Simulation summary

At the HISS level, a nearest-neighbor H_i–O_N pair in β-silicon nitride in P63/m, No. 176 (nitrogen site having 3 silicon neighbours, mean distance 1.74 Å, excess of spin-up over spin-down worth 1 μB at charge -1 and 0 μB at charge -2, charge -1 relaxed to a metastable form) (remark: one charge is never the lowest (negative U); it has rearranged away from the named sites; the pair isn't bound at some charges; this method missed its lab check) shows a (1-/2-) level relative to the valence band maximum of 4.58 eV and a (1-/2-) level's depth below the conduction band minimum of 2.05 eV. At the r2SCAN molecular dynamics level, the recoil ejection of AlCl from the surface of α-Al2O3(0001), clean to start with, with oxygen replaced by 2 chlorine atoms at 2.9 per nm² (kick along the outward normal to the group fragment of 1 Al and 1 Cl as a whole with ligands that it shared with its neighbours, which has 3 Al-O and 1 Cl-Al bonds to the surface and whose Al lies 2.31 Å below the highest atom, 1.37 nm² cell at 0 K, one trajectory after a recoil of 22.56 eV) shows a largest displacement in the slab (as the fragment of 1 Al and 1 Cl comes clear) of 0.74 Å. At the HSE06 level, Mg on Ti's site next to N on O's site in anatase TiO2 in I41/amd (charge 0, spin 1/2, about Cs symmetry, nucleus: O with 3 Ti at 1.91 to 1.99 Å, 2.69 Å from the atom with the most spin, mean of 2 alike) shows an isotropic part of the ¹⁷O hyperfine tensor of -4.85 MHz, a ¹⁷O dipolar hyperfine coupling T (A∥ = a_iso + 2T) of -2.80 MHz, a nuclear quadrupole coupling constant of ¹⁷O of -1.06 MHz, an asymmetry parameter of the electric-field-gradient (EFG) tensor of 0.82, a local spin population from Voronoi analysis of 0.016 electrons and a s contribution to the site's PAW-sphere spin magnetisation of 0.001 electrons. At the r2SCAN+rVV10 level, a Pca2_1 HfO2 (011) slab in vacuum (8 cation layers) (polar axis along c, 3 HF adsorbed on each surface per 37 Å² cell) (remark: not checked against measurements; the bare film is only metastable; sensitive to the arrangement of H) shows a change in ionization potential relative to the bare film (from the bulk VBM, averaged over both surfaces) of 1.34 eV. At the HSE06 level, In_Hf near the a-HfO2/a-InGaZnO4 interface (layer: amorphous HfO2, distance from interface 1: 2.1 Å, bonded atoms: 7 O) (remark: one site in one model) shows a M_tot (spin) for charge state -1 of 0.00 μB, a shortest bond distance from the In atom, to a neighbouring O, charge state -1 of 2.064 Å and an IAO partial charge on In (charge state -1) of 1.15 e. At the r2SCAN+rVV10 level, single Ga atom on freestanding InSe monolayer with one Se vacancy in the top Se layer (remark: not checked against measurements; a trap on the path costs more to leave) shows a penetration barrier from above, relative to the landing site of 1.58 eV and an energy barrier for penetration through the sheet from below, measured from the landing site of 1.59 eV. At the r2SCAN with semicore states level, an O atom (bonded to 4 Zn at 1.92 to 2.11 Å) (the lower in coupling of 2 such) in amorphous In-Zn oxide (In:Zn = 1:5) (defect-free, quenched sample 6) (remark: such values missed their lab check; a learned potential made the glass; the sign means little, as η is near 1) shows an oxygen-17 quadrupolar coupling C_Q of 2.32 MHz. According to r2SCAN+rVV10, the (100) surface of body-centred tetragonal (P42/mnm) ZnO (with water at a chemical potential of -1.5 eV from a free molecule's energy at 0 K, lowest termination found) (remark: not checked against measurements) has an E_s of 0.92 J/m^2 and a H2O coverage of 0 H2O per nm². At the PBEsol on r2SCAN geometries level, V on Ti's site in TiB2 in P6/mmm (rich limits set by the pure elements or spontaneous vacancies, ignoring other compounds) (remark: not checked against measurements; may not be converged with the cell's size) shows a V impurity formation energy in the Ti-rich limit, referenced to bulk V of 1.02 eV and a V impurity formation energy in the B-rich limit, referenced to bulk V of -2.36 eV. At the r2SCAN ΔSCF on HSE06 geometries level, an N atom (bonded to 3 Si at 1.75 to 1.95 Å; 2.4 Å from the defect's centre; 3.6 Å into the amorphous Si3N4 from the interface at the N face (000-1) of GaN) at interstitial H (charge +1; 1.9 Å into the amorphous Si3N4 from the interface at the N face (000-1) of GaN) in a stack of Si3N4/GaN stack with interfaces on the polar GaN faces (remark: atoms' shifts narrowly missed their lab check; one small model of the interface) shows a N 1s binding energy shift with respect to the same atom without the defect of 0.84 eV. At the RPBE ΔSCF on r2SCAN+rVV10 geometries level, a Ti atom (in Cl3Ti; bonded to 3 Cl, and to 3 Ag of the surface) of the adsorbed product of the step TiCl4 → TiCl3* + Cl* on bare Ag(111) (coverage 0.87 per nm²) (remark: its lab check passed, but had no case like this; its calibration, in a metal, may not carry over; the product may have lower forms; less sure for a transition metal in a compound) shows a Ti 2p3/2 core-level binding energy relative to E_F (calibrated against one experimental peak) of 455.21 eV. According to CCSD(T)//ωB97X-D3(BJ), the gas-phase dissociative electron attachment e⁻ + SiCpF3 → SiCpF2⁻ + F (remark: not checked against measurements) has an E_th (thermochemical, 0 K) of 4.81 eV. According to HSE06 at r2SCAN's lattice, H_i in zinc telluride (charge state -1, C_2v symmetry) has a mean H–Zn distance over 2 neighbors of the defect H atom in a 64-site cell with one k-point of 1.744 Å. At the ωB97M-V//ωB97X-D3(BJ) level, the reaction of HfI4 with SiH2Cl2 to form Hf(SiHCl2)I3 and HI in the gas phase (remark: not checked against measurements) shows a H(TS) − H(separated reactants) at 298 K on the singlet (S = 0) surface of 174.6 kJ mol⁻¹. According to DD-r2SCAN, a nearest-neighbor N_i–Ti_Si pair in 4H-silicon carbide (ground-state structure at each charge state q) (remark: not checked against measurements) has a (0/1-) level relative to the valence band maximum of 1.61 eV, a pressure derivative of the (0/-1) level position above the valence-band maximum of 12 meV/GPa and a ∂(E_CBM − ε(0/-1))/∂P of -9 meV/GPa. At the RPBE on rescaled r2SCAN geometries level, decohesion between adjacent (10-10) planes in IrAl3 in P63/mmc, No. 194 (Na3As prototype, layer-splitting cleavage, Al termination on both fracture surfaces) (remark: not checked against measurements; this cut was chosen for its relaxed work, and a flat one may break fewer bonds) shows a rigid decohesion energy (sum over both surfaces, no relaxation) of 2.17 J/m^2 and a maximum traction under rigid separation (estimated at the r2SCAN peak-traction opening) of 17.4 GPa. According to r2SCAN+rVV10, wz-ZnO:Na,In with 25% Na and 25% In as percentages of all cation sites (fully relaxed, single Zn24Na12In12O48 SQS) has a CN_eff(Zn) of 3.9, a mean bond length around Zn of 1.976 Å, a CN_eff(Na) of 4.1, a mean bond length around Na of 2.239 Å, a CN_eff(In) of 4.3 and a mean bond length around In of 2.104 Å. At the harmonic transition-state theory on rev-vdW-DF2 level, Mo(CO)6* dissociation to Mo(CO)5* + CO* on CO-precovered Mo(110) (9.1 CO nm⁻²) (supercell area of 1.75 nm²) (remark: this method missed its lab check on clean surfaces' barriers; any barrier to entering the layer is left out; may be too fast, as any rise to the separated fragments isn't counted) shows a log10 of the reactive uptake coefficient at 300 °C, excluding site blocking by the layer of 0.0. According to HSE06, Ni_Si in zinc-blende SiGe (an ordered alloy, charge +1, spin 1/2, about C3v symmetry, nucleus: Si with 4 Ge at 2.39 to 2.41 Å, 3.94 Å from the atom with the most spin, mean of 3 alike) (remark: sensitive to the k-mesh; the isotropic part lacks core polarization) has a Fermi-contact hyperfine coupling a for silicon-29 of -18.5 MHz and an anisotropic part b of the silicon-29 hyperfine interaction (where A∥ = a + 2b) of -4.70 MHz. At the LAK on r2SCAN geometries level, a Zn atom (bonded to 4 O at 1.94 to 2.05 Å) (the higher in coupling of 2 such) in amorphous oxide with a metal composition of In:Ga:Zn = 5:1:6 (no defects, quench #6) (remark: such values missed their lab check; a learned potential made the glass) shows a ⁶⁷Zn quadrupole coupling C_Q (eQV_zz/h) of 21.0 MHz. At the r2SCAN+rVV10 level, magnesium and tungsten co-doped tetragonal-phase Hf0.5Zr0.5O2 (P42/nmc), at 6.25% and 6.25% of cation sites, respectively (fully relaxed, single Hf14Zr14Mg2W2O64 SQS) (remark: the tetragonal cell is distorted, and is tetragonal only on average) shows a mass per unit volume of 8.072 g/cm³ and an effective polar optical phonon frequency of 215 cm^-1. According to PBEsol, anti-site disordering in vanadium trialuminide in I4/mmm, No. 139 (D0₂₂, order parameter η = 0.75, η = 1 for full order and 0 for a random solution, moments initially aligned) has a magnetic moment magnitude averaged over atoms of 0.00 μB and a highest absolute value of the atom-resolved magnetic moments m_i of 0.14 μB. According to transition-state theory on rev-vdW-DF2//r2SCAN+rVV10, the reaction Si-O-H* + Ti(OMe)4 → Si-O-Ti(OMe)3* + MeOH (next cycle's ligand exchange; following O-H* + SiCl4 → O-SiCl3* + HCl and then O-SiCl3* + H2O → O-SiCl2(OH)* + HCl and then O-SiCl2(OH)* + H2O → O-SiCl(OH)2* + HCl and then O-SiCl(OH)2* + H2O → O-Si(OH)3* + HCl; the grafted Si is bonded to one O of the surface) on SiO2(101) (α-cristobalite, 4.9 single silanols/nm²) (cell area 1.63 nm²) (remark: r2SCAN+rVV10 missed its lab check on barriers; the products lie above the transition state) has a decadic logarithm of the unimolecular rate constant (s⁻¹) for reaction of the adsorbed complex at 100 °C of 10.1, a decadic logarithm of the unimolecular rate constant (s⁻¹) for reaction of the adsorbed complex at 200 °C of 10.7, a decadic logarithm of the unimolecular rate constant (s⁻¹) for reaction of the adsorbed complex at 300 °C of 11.1 and a decadic logarithm of the unimolecular rate constant (s⁻¹) for reaction of the adsorbed complex at 400 °C of 11.4. According to HSE06, an interstitial H atom near the interface of In0.5Ga0.5P strained in-plane to GaAs(001) (5.3 Å from interface 1 on the In0.5Ga0.5P side, binds 1 P when charged +1 and 1 Ga when charged -1) (remark: one site in one model; its depth differs with its charge) has a M_tot (spin) for charge state +1 of 0.00 μB, a shortest bond distance from the H atom, to a neighbouring P, charge state +1 of 1.417 Å and an IAO partial charge on H (charge state +1) of -0.02 e. At the RPBE on r2SCAN geometries level, interstitial Mg in Ni3Si in Pm-3m (remark: not checked against measurements; it pushes an atom of Ni off its site) shows a solution energy of Mg relative to bulk Mg of 3.51 eV. According to r2SCAN+rVV10, the etch step (*Br)(*SbH)GaBr2 → the surface without it + GaBr3(g) (GaBr3 leaving; once the site has reacted with 3 HBr) on (110)-oriented GaSb with a clean surface (1.58 nm² supercell) has a zero-point contribution to ΔE_rxn to the separated products of -0.02 eV. According to r2SCAN, an extra Y atom in amorphous Ta4N (relaxed from the largest voids, mean over sites) (remark: not checked against measurements; a learned potential made the glass) has a solution energy referenced to bulk Y of 1.31 eV. According to r2SCAN+rVV10//rev-vdW-DF2, the reaction SiCl3N(C(CH3)(NCH3))(CH3)* → Me-amd* + SiCl3* on Sc/Si-terminated ScSi(010) (axes c < a < b) (Me-amd: N,N'-dimethylacetamidinate) (remark: the same calculation in rev-vdW-DF2 missed its lab check; only an estimate, as no saddle converged; a reactant or product has no intact minimum) has a TS energy vs. gas-phase reactant of -1.46 eV. At the r2SCAN level, an O atom (bonded to 3 In and 1 Zn; 3.80 Å from the defect) at an O vacancy (charge 0; the missing O was bonded to 2 In and 2 Zn; nearest metals Zn at 1.6 Å, Zn at 1.8 Å, In at 1.8 Å, In at 2.5 Å and Zn at 3.7 Å) in amorphous oxide with a metal composition of In:Ga:Zn = 3:1:1 (remark: not checked against measurements; a learned potential made the glass; with the core hole its sign may differ) shows an O 1s XPS binding energy shift (initial-state approximation) referenced to the mean of all O sites in the defect-free film of 0.36 eV and a change in the atom's initial-state O 1s binding energy on introducing the defect of -0.03 eV. At the ωB97M-V//ωB97X-D3(BJ) level, ZrCl3(NiPr2) → ZrCl2(NiPr2) + Cl (gas phase) (remark: not checked against measurements) shows a bond dissociation energy at 0 K of 5.10 eV. According to r2SCAN on r2SCAN+rVV10 geometries, intact adsorbed dicobalt hexacarbonyl tert-butylacetylene on pristine iridium (111) substrate (adsorption density 0.63 nm⁻²) (remark: partly dissociated, with a bond stretched by over 18%; at best metastable, as a reacted form is lower) has a work function Φ of the adsorbate/substrate system of 5.52 eV. At the HSE06 level, an O-vacancy–2H complex near the interface of a HfO2 overlayer on Si(001) (interface 1 (upper Si(001) against HfO2) + 1.1 Å into a-HfO2) (remark: one site in one model; this method missed its lab check) shows an energy of the +2/0 charge transition level above the valence-band maximum of silicon of 0.98 eV.